Computed values

formula & space group & system & theory & result \\
\hline
rutile SnO2 & P42/mnm & +2% uniaxial strain along [001], other dimensions held & PBEsol & energy relative to the unstrained structure 5.508 meV atom⁻¹; σ$_{uniaxial}$ (tensile > 0) 7.516 GPa \\
CHfSiSn & P3m1 & - & MACE-MPA-0 (machine-learned potential) & enthalpy of formation 0.34 eV/atom \\